{"formula": "near-interface oxygen vacancy in a-Al2O3/a-SiO2", "case": "0.5 Å into the amorphous SiO2 from interface 1", "xc": "HSE06 hybrid DFT", "remark": "one site in one model; a metastable level; a lower state of another sort isn't counted; this method missed its lab check", "thermodynamic transition level ε(+2/+1) relative to the valence band maximum of amorphous Al2O3 [eV]": 2.68}